Simulation summary

Calculations on NbIrB (Pnma, no. 62) with GGA-PBE yield a net magnetic moment of 0.00 μB per atom.